Simulation summary

Within HSE, SnGe<sub>2</sub>Si<sub>2</sub> (C2) is found to have a computed direct gap E<sub>g</sub>^dir of 1.65 eV and a computed fundamental gap including spin–orbit effects of 0.91 eV.

MnGa2O4 (R-3) was studied in r2SCAN+U, where its computed direct gap E<sub>g</sub>^dir equals 1.80 eV and its computed fundamental gap including spin–orbit effects equals 1.79 eV.

Within HSE, Ag<sub>3</sub>InF<sub>6</sub> (R3) is found to have a computed direct gap E<sub>g</sub>^dir of 2.63 eV.

Within HSE, NaV<sub>2</sub>O<sub>4</sub>F (Pmmn) is found to have a computed direct gap E<sub>g</sub>^dir of 3.96 eV, a theoretical density of 3.31 g cm⁻³ and a formation energy with respect to competing phases of 4 meV/atom. As measured, it has a density of 3.52 g/cm³ (X-ray density from lattice constants).